Relaxed structures from a DFT study of the etch step (*O)SiF3 + H(g) → *OH + SiF3(g) (H• breaking the last Si-O back bond, from the O side; once the site has reacted with 2 HF) on amorphous SiO2 with 4.1 F per nm²

They can include metastable forms and reference structures, such as a clean host or a free molecule. Learned potentials proposed many of the starting structures, and made any amorphous part.

A slab (F8H9O54Si29, net moment 1 μB), relaxed in r2SCAN+rVV10 with the first 34 atoms held:
100
Lattice="12.0481 0 0 -0.1842 12.0409 0 0 0 25" pbc="T T F"
H 6.495 8.504 6
H 1.397 2.37 6.221
H 5.891 4.253 6.189
H 11.44 11.547 6.235
O 0.269 11.591 6.618
O 0.771 2.226 6.933
O 8.161 3.645 7.092
H 10.633 4.226 7.212
Si 6.606 3.958 7.436
Si 6.571 8.685 7.449
Si 0.771 0.764 7.654
O 7.192 10.182 7.744
H 2.94 4.14 7.884
Si 9.444 3.98 8.027
O 5.941 2.668 8.148
O 7.549 7.546 8.092
O 5.076 8.57 8.086
O 2.237 0.405 8.21
O 6.488 5.182 8.481
O 9.145 0.083 8.704
O 11.695 0.874 8.784
O 9.067 5.368 8.81
O 3.884 10.753 8.875
O 9.703 2.679 8.951
Si 7.654 6.183 8.968
Si 7.948 10.878 9.001
Si 3.326 0.06 9.347
Si 10.2 1.178 9.301
Si 4.285 9.267 9.312
O 8.806 9.659 9.647
O 2.968 8.441 9.835
O 6.863 11.426 10.101
O 5.329 9.28 10.562
O 2.308 11.819 10.685
Si 2.94 4.274 9.352
O 2.978 5.87 9.501
Si 5.336 2.517 9.637
O 4.483 1.146 9.656
O 4.305 3.697 10.005
O 1.7 3.594 10.178
O 7.347 6.483 10.523
O 6.587 2.672 10.649
Si 2.872 7.026 10.596
O 10.257 1.042 10.904
Si 9.274 9.531 11.197
O 1.462 6.795 11.363
O 10.829 9.884 11.378
O 4.17 7.049 11.578
Si 1.265 3.258 11.718
Si 7.155 11.545 11.709
O 11.701 3.083 11.783
O 9.004 8.053 11.775
O 9.035 3.15 11.871
Si 4.998 8.415 11.93
Si 10.365 2.206 12.033
Si 7.523 2.559 11.96
Si 7.694 7.126 11.957
Si 2.042 0.28 12.143
O 8.402 10.587 12.052
O 7.739 0.985 12.175
O 2.005 1.902 12.223
O 0.346 11.796 12.307
O 6.437 7.985 12.527
O 1.684 4.522 12.665
Si 11.651 10.413 12.659
O 5.974 11.159 12.75
Si 1.236 6.077 12.801
O 4.036 9.254 12.915
O 8.047 5.971 13.021
O 0.632 9.234 13.051
O 6.785 3.262 13.211
O 2.765 11.598 13.266
O 11.749 6.13 13.359
O 10.399 1.487 13.474
F 4.608 4.602 13.54
F 4.5 2.073 13.556
O 2.032 7.055 13.845
O 10.666 10.841 13.88
Si 5.379 3.307 13.972
Si 3.435 10.311 13.988
Si 1.301 8.448 14.311
Si 6.069 11.285 14.385
Si 10.63 0.283 14.513
Si 8.576 5.704 14.506
F 9.176 4.253 14.597
O 6.649 0.702 14.924
Si 11.335 6.591 14.873
O 9.733 6.747 14.937
O 2.375 9.486 14.918
F 7.152 10.239 14.89
O 4.622 10.849 14.935
H 7.587 0.834 15.147
F 11.923 0.635 15.343
O 0.065 7.967 15.263
O 9.328 0.226 15.483
F 5.558 3.36 15.518
F 7.382 5.806 15.512
H 8.924 11.399 15.837
F 11.775 5.471 15.887
H 8.09 2.739 16.752

A slab (F5H9O54Si28), relaxed in r2SCAN+rVV10 with the first 34 atoms held:
96
Lattice="12.0481 0 0 -0.1842 12.0409 0 0 0 25" pbc="T T F"
H 6.495 8.504 6
H 1.397 2.37 6.221
H 5.891 4.253 6.189
H 11.44 11.547 6.235
O 0.269 11.591 6.618
O 0.771 2.226 6.933
O 8.161 3.645 7.092
H 10.633 4.226 7.212
Si 6.606 3.958 7.436
Si 6.571 8.685 7.449
Si 0.771 0.764 7.654
O 7.192 10.182 7.744
H 2.94 4.14 7.884
Si 9.444 3.98 8.027
O 5.941 2.668 8.148
O 7.549 7.546 8.092
O 5.076 8.57 8.086
O 2.237 0.405 8.21
O 6.488 5.182 8.481
O 9.145 0.083 8.704
O 11.695 0.874 8.784
O 9.067 5.368 8.81
O 3.884 10.753 8.875
O 9.703 2.679 8.951
Si 7.654 6.183 8.968
Si 7.948 10.878 9.001
Si 3.326 0.06 9.347
Si 10.2 1.178 9.301
Si 4.285 9.267 9.312
O 8.806 9.659 9.647
O 2.968 8.441 9.835
O 6.863 11.426 10.101
O 5.329 9.28 10.562
O 2.308 11.819 10.685
Si 2.946 4.27 9.353
O 2.982 5.867 9.508
Si 5.347 2.516 9.645
O 4.483 1.146 9.661
O 4.311 3.695 10.002
O 1.703 3.593 10.182
O 7.34 6.484 10.521
O 6.609 2.666 10.64
Si 2.87 7.027 10.597
O 10.264 1.053 10.905
Si 9.267 9.517 11.198
O 1.456 6.803 11.357
O 10.817 9.895 11.381
O 4.162 7.055 11.59
Si 1.266 3.262 11.722
Si 7.159 11.541 11.706
O 11.703 3.086 11.795
O 9.011 8.034 11.767
O 9.016 3.157 11.885
Si 5 8.417 11.932
Si 10.349 2.222 12.033
Si 7.499 2.544 11.99
Si 7.692 7.117 11.956
Si 2.041 0.288 12.139
O 8.374 10.547 12.062
O 7.783 0.965 12.16
O 2.025 1.911 12.233
O 0.345 11.808 12.31
O 6.441 7.99 12.525
O 1.689 4.533 12.664
Si 11.642 10.428 12.658
O 5.961 11.191 12.748
Si 1.225 6.085 12.793
O 4.047 9.264 12.922
O 8.03 5.962 13.024
O 0.627 9.251 13.047
O 6.687 3.151 13.241
O 11.738 6.134 13.347
O 2.774 11.616 13.264
O 10.393 1.503 13.478
O 2.02 7.065 13.838
O 10.659 10.856 13.881
H 6.516 2.522 13.958
Si 3.432 10.32 13.986
Si 1.289 8.456 14.304
Si 6.057 11.313 14.378
Si 10.614 0.297 14.512
Si 8.503 5.748 14.536
F 9.01 4.273 14.733
O 6.655 0.742 14.905
Si 11.315 6.594 14.858
O 9.716 6.749 14.923
O 2.368 9.494 14.911
F 7.143 10.282 14.902
O 4.614 10.877 14.937
H 7.597 0.81 15.155
O 0.048 7.971 15.249
F 11.892 0.647 15.366
O 9.301 0.225 15.472
F 7.317 6.006 15.522
H 8.904 11.386 15.801
F 11.756 5.476 15.874

A slab (F5H9O54Si28), relaxed in r2SCAN+rVV10 with the first 34 atoms held:
96
Lattice="12.0481 0 0 -0.1842 12.0409 0 0 0 25" pbc="T T F"
H 6.495 8.504 6
H 1.397 2.37 6.221
H 5.891 4.253 6.189
H 11.44 11.547 6.235
O 0.269 11.591 6.618
O 0.771 2.226 6.933
O 8.161 3.645 7.092
H 10.633 4.226 7.212
Si 6.606 3.958 7.436
Si 6.571 8.685 7.449
Si 0.771 0.764 7.654
O 7.192 10.182 7.744
H 2.94 4.14 7.884
Si 9.444 3.98 8.027
O 5.941 2.668 8.148
O 7.549 7.546 8.092
O 5.076 8.57 8.086
O 2.237 0.405 8.21
O 6.488 5.182 8.481
O 9.145 0.083 8.704
O 11.695 0.874 8.784
O 9.067 5.368 8.81
O 3.884 10.753 8.875
O 9.703 2.679 8.951
Si 7.654 6.183 8.968
Si 7.948 10.878 9.001
Si 3.326 0.06 9.347
Si 10.2 1.178 9.301
Si 4.285 9.267 9.312
O 8.806 9.659 9.647
O 2.968 8.441 9.835
O 6.863 11.426 10.101
O 5.329 9.28 10.562
O 2.308 11.819 10.685
Si 2.945 4.274 9.352
O 2.981 5.871 9.507
Si 5.342 2.517 9.645
O 4.483 1.148 9.657
O 4.314 3.703 9.997
O 1.71 3.592 10.18
O 7.343 6.462 10.53
Si 2.863 7.028 10.598
O 6.577 2.665 10.681
O 10.267 1.053 10.904
Si 9.271 9.519 11.199
O 1.445 6.804 11.351
O 10.81 9.91 11.404
O 4.156 7.056 11.591
Si 1.279 3.262 11.723
Si 7.154 11.525 11.704
O 11.717 3.083 11.786
O 9.017 8.027 11.751
O 9.04 3.156 11.902
Si 7.685 7.136 11.948
Si 4.987 8.424 11.931
Si 10.379 2.205 12.045
Si 7.535 2.526 11.975
Si 2.042 0.285 12.144
O 7.798 0.951 12.131
O 8.353 10.522 12.066
O 2.038 1.911 12.231
O 0.349 11.809 12.311
O 6.434 8.007 12.511
O 1.693 4.54 12.661
Si 11.614 10.455 12.697
O 5.947 11.2 12.738
Si 1.222 6.091 12.793
O 4.037 9.268 12.92
O 8.006 6.027 13.082
O 0.581 9.26 13.098
O 6.748 3.042 13.301
O 2.78 11.618 13.269
O 11.738 6.131 13.363
O 10.414 1.51 13.488
O 2.022 7.078 13.825
H 7.248 3.599 13.912
O 10.623 10.905 13.893
Si 3.432 10.322 13.996
Si 1.285 8.459 14.324
H 6.611 1.455 14.439
Si 6.078 11.258 14.373
Si 10.646 0.337 14.588
Si 8.34 6.079 14.65
O 6.809 0.634 14.921
Si 11.337 6.574 14.884
O 2.373 9.493 14.92
F 7.124 10.193 14.864
O 4.624 10.863 14.94
O 9.743 6.768 14.979
F 8.338 4.562 15.112
F 12.027 0.639 15.292
O 0.083 7.932 15.294
H 8.579 0.488 15.485
F 7.214 6.807 15.451
O 9.513 0.351 15.708
F 11.745 5.421 15.87

A slab (F5H9O54Si28), relaxed in r2SCAN+rVV10 with the first 34 atoms held:
96
Lattice="12.0481 0 0 -0.1842 12.0409 0 0 0 25" pbc="T T F"
H 6.495 8.504 6
H 1.397 2.37 6.221
H 5.891 4.253 6.189
H 11.44 11.547 6.235
O 0.269 11.591 6.618
O 0.771 2.226 6.933
O 8.161 3.645 7.092
H 10.633 4.226 7.212
Si 6.606 3.958 7.436
Si 6.571 8.685 7.449
Si 0.771 0.764 7.654
O 7.192 10.182 7.744
H 2.94 4.14 7.884
Si 9.444 3.98 8.027
O 5.941 2.668 8.148
O 7.549 7.546 8.092
O 5.076 8.57 8.086
O 2.237 0.405 8.21
O 6.488 5.182 8.481
O 9.145 0.083 8.704
O 11.695 0.874 8.784
O 9.067 5.368 8.81
O 3.884 10.753 8.875
O 9.703 2.679 8.951
Si 7.654 6.183 8.968
Si 7.948 10.878 9.001
Si 3.326 0.06 9.347
Si 10.2 1.178 9.301
Si 4.285 9.267 9.312
O 8.806 9.659 9.647
O 2.968 8.441 9.835
O 6.863 11.426 10.101
O 5.329 9.28 10.562
O 2.308 11.819 10.685
Si 2.94 4.273 9.353
O 2.985 5.87 9.507
Si 5.339 2.518 9.637
O 4.485 1.147 9.658
O 4.309 3.699 10.006
O 1.702 3.595 10.18
O 7.333 6.473 10.524
O 6.596 2.686 10.643
Si 2.864 7.029 10.597
O 10.261 1.051 10.903
Si 9.263 9.514 11.204
O 1.447 6.802 11.349
O 10.804 9.902 11.402
O 4.157 7.053 11.592
Si 1.269 3.262 11.724
Si 7.15 11.53 11.707
O 11.708 3.084 11.789
O 9.007 8.024 11.766
O 9.026 3.148 11.881
Si 4.991 8.422 11.933
Si 10.366 2.205 12.047
Si 7.522 2.529 11.957
Si 7.685 7.117 11.957
Si 2.036 0.286 12.142
O 8.352 10.529 12.065
O 7.776 0.961 12.152
O 2.034 1.914 12.228
O 0.34 11.815 12.296
O 6.43 7.983 12.524
O 1.695 4.54 12.66
Si 11.615 10.455 12.686
O 5.945 11.201 12.743
Si 1.22 6.092 12.792
O 4.042 9.268 12.922
O 7.988 5.947 13.027
O 0.602 9.271 13.069
H 6.171 3.822 13.245
O 6.702 3.023 13.278
O 2.773 11.619 13.266
O 11.737 6.132 13.351
O 10.404 1.497 13.481
O 2.015 7.08 13.826
O 10.634 10.897 13.892
Si 3.43 10.324 13.993
Si 1.279 8.469 14.31
Si 6.075 11.265 14.379
H 6.598 1.475 14.514
Si 8.546 5.716 14.518
Si 10.651 0.332 14.584
F 9.116 4.257 14.625
O 6.815 0.632 14.94
Si 11.316 6.598 14.864
O 9.712 6.758 14.906
O 2.37 9.495 14.915
F 7.115 10.194 14.867
O 4.616 10.873 14.939
F -0.01 0.641 15.274
O 0.053 7.965 15.26
H 8.596 0.5 15.501
F 7.356 5.849 15.526
O 9.526 0.332 15.712
F 11.74 5.472 15.875

A slab (F5H9O54Si28), relaxed in r2SCAN+rVV10 with the first 34 atoms held:
96
Lattice="12.0481 0 0 -0.1842 12.0409 0 0 0 25" pbc="T T F"
H 6.495 8.504 6
H 1.397 2.37 6.221
H 5.891 4.253 6.189
H 11.44 11.547 6.236
O 0.269 11.59 6.618
O 0.771 2.226 6.933
O 8.161 3.645 7.092
H 10.634 4.226 7.212
Si 6.606 3.958 7.436
Si 6.571 8.685 7.449
Si 0.771 0.764 7.654
O 7.192 10.182 7.744
H 2.94 4.14 7.884
Si 9.444 3.98 8.027
O 5.941 2.668 8.148
O 7.549 7.546 8.092
O 5.076 8.57 8.086
O 2.237 0.405 8.21
O 6.488 5.182 8.481
O 9.145 0.083 8.704
O 11.695 0.874 8.784
O 9.067 5.368 8.81
O 3.884 10.753 8.875
O 9.703 2.679 8.951
Si 7.654 6.183 8.968
Si 7.948 10.878 9
Si 3.326 0.06 9.346
Si 10.2 1.178 9.301
Si 4.285 9.267 9.312
O 8.806 9.659 9.647
O 2.968 8.441 9.835
O 6.863 11.426 10.101
O 5.329 9.28 10.562
O 2.308 11.819 10.685
Si 2.947 4.27 9.352
O 2.983 5.868 9.506
Si 5.347 2.516 9.644
O 4.483 1.146 9.66
O 4.312 3.696 10.002
O 1.706 3.591 10.179
O 7.341 6.484 10.522
O 6.606 2.662 10.642
Si 2.87 7.026 10.595
O 10.268 1.052 10.905
Si 9.262 9.516 11.2
O 1.455 6.802 11.355
O 10.81 9.898 11.386
O 4.161 7.053 11.589
Si 1.27 3.262 11.72
Si 7.156 11.543 11.706
O 11.706 3.09 11.788
O 9.009 8.033 11.772
O 9.018 3.159 11.867
Si 4.998 8.416 11.931
Si 10.353 2.227 12.027
Si 7.503 2.545 11.987
Si 7.691 7.113 11.96
Si 2.039 0.287 12.139
O 8.365 10.543 12.064
O 7.784 0.966 12.163
O 2.024 1.91 12.232
O 0.343 11.809 12.309
O 6.438 7.985 12.527
O 1.695 4.533 12.661
Si 11.634 10.433 12.662
O 5.953 11.198 12.745
Si 1.227 6.083 12.791
O 4.046 9.263 12.922
O 8.027 5.956 13.025
O 0.615 9.253 13.054
O 6.707 3.164 13.242
O 11.741 6.126 13.346
O 2.77 11.613 13.264
O 10.398 1.514 13.474
O 2.018 7.067 13.835
H 6.498 2.532 13.946
O 10.652 10.869 13.883
Si 3.428 10.317 13.986
Si 1.282 8.455 14.306
Si 6.047 11.325 14.375
Si 10.608 0.311 14.513
Si 8.551 5.668 14.507
F 9.147 4.216 14.602
O 6.629 0.76 14.898
Si 11.323 6.579 14.861
O 9.721 6.708 14.931
O 2.364 9.491 14.911
F 7.143 10.307 14.903
O 4.609 10.876 14.936
H 7.571 0.841 15.147
O 0.043 7.964 15.25
F 11.884 0.654 15.372
O 9.289 0.251 15.466
F 7.384 5.787 15.541
H 8.888 11.418 15.808
F 11.787 5.466 15.873

A slab (F8H9O54Si29, net moment 1 μB), relaxed in r2SCAN+rVV10 with the first 34 atoms held:
100
Lattice="12.0481 0 0 -0.1842 12.0409 0 0 0 25" pbc="T T F"
H 6.495 8.504 6
H 1.397 2.37 6.221
H 5.891 4.253 6.189
H 11.44 11.547 6.235
O 0.269 11.591 6.618
O 0.771 2.226 6.933
O 8.161 3.645 7.092
H 10.633 4.226 7.212
Si 6.606 3.958 7.436
Si 6.571 8.685 7.449
Si 0.771 0.764 7.654
O 7.192 10.182 7.744
H 2.94 4.14 7.884
Si 9.444 3.98 8.027
O 5.941 2.668 8.148
O 7.549 7.546 8.092
O 5.076 8.57 8.086
O 2.237 0.405 8.21
O 6.488 5.182 8.481
O 9.145 0.083 8.704
O 11.695 0.874 8.784
O 9.067 5.368 8.81
O 3.884 10.753 8.875
O 9.703 2.679 8.951
Si 7.654 6.183 8.968
Si 7.948 10.878 9.001
Si 3.326 0.06 9.347
Si 10.2 1.178 9.301
Si 4.285 9.267 9.312
O 8.806 9.659 9.647
O 2.968 8.441 9.835
O 6.863 11.426 10.101
O 5.329 9.28 10.562
O 2.308 11.819 10.685
Si 2.94 4.274 9.352
O 2.98 5.87 9.501
Si 5.336 2.517 9.637
O 4.483 1.146 9.656
O 4.305 3.696 10.006
O 1.699 3.593 10.177
O 7.348 6.483 10.524
O 6.59 2.671 10.645
Si 2.872 7.026 10.596
O 10.256 1.044 10.904
Si 9.275 9.531 11.197
O 1.46 6.794 11.359
O 10.83 9.884 11.378
O 4.169 7.049 11.579
Si 1.265 3.257 11.717
Si 7.156 11.545 11.709
O 11.701 3.083 11.785
O 9.004 8.054 11.774
O 9.033 3.151 11.877
Si 4.995 8.416 11.93
Si 10.363 2.207 12.035
Si 7.521 2.558 11.96
Si 7.692 7.128 11.958
Si 2.043 0.281 12.144
O 8.404 10.588 12.051
O 7.738 0.984 12.176
O 2.007 1.902 12.222
O 0.347 11.795 12.308
O 6.436 7.989 12.526
O 1.687 4.522 12.663
Si 11.651 10.413 12.66
Si 1.236 6.077 12.798
O 5.976 11.156 12.75
O 4.028 9.263 12.903
O 8.044 5.978 13.027
O 0.63 9.233 13.054
O 6.773 3.26 13.205
O 2.766 11.603 13.27
O 11.75 6.128 13.358
O 10.399 1.487 13.476
F 4.486 2.092 13.629
F 4.621 4.619 13.604
O 2.033 7.055 13.84
O 10.666 10.841 13.881
Si 5.393 3.315 14.011
Si 3.435 10.312 13.987
Si 1.303 8.446 14.311
Si 6.072 11.278 14.386
Si 10.63 0.283 14.514
Si 8.557 5.731 14.521
F 9.113 4.266 14.647
O 6.656 0.694 14.926
Si 11.338 6.588 14.873
O 9.737 6.753 14.938
O 2.376 9.487 14.918
F 7.155 10.231 14.888
O 4.625 10.843 14.935
H 4.761 7.382 15.021
H 7.595 0.821 15.148
F 11.923 0.636 15.344
O 0.072 7.96 15.266
O 9.329 0.224 15.484
F 5.633 3.37 15.549
F 7.36 5.886 15.518
H 8.922 11.394 15.829
F 11.772 5.463 15.883
